formula & symmetry & functional & result \\
\hline
OsRb$_2$Cl$_4$F$_2$ & I4/mmm, tetragonal & r²SCAN+rVV10 & distance between the nearest osmium and fluorine atoms 1.91 Å; distance between the nearest osmium and chlorine atoms 2.36 Å; distance between the nearest rubidium and chlorine atoms 3.35 Å \\
Cu$_2$MgCa & R-3m, rhombohedral & DFT (r2SCAN) & worst-axis ρ$_{0λ}$ 19.2 ×10⁻¹⁶ Ω m² \\